DFT results

DFT (PBE) predicts that a neutral sulfur-site vacancy (VS) (site 1 of 3) in a sheet of Hf₂S₅SeZr (36-atom cell, from the pure elements) (remark: doubtful: it includes the strain energy of another functional's geometry) has a defect formation enthalpy ΔHf of 3.26 eV.
vdW-DF-C09 predicts that a neutral Co vacancy in Co2SiO4 in Fd-3m (28-atom cell) has a mean density of states in a window of roughly ±0.4 eV centred on EF of 0.704 states/eV per atom, an electron spin polarization in an energy window around EF of -82.01 %, a total magnetic moment per cell of 22.95 μB and a largest on-site spin moment of 2.725 μB.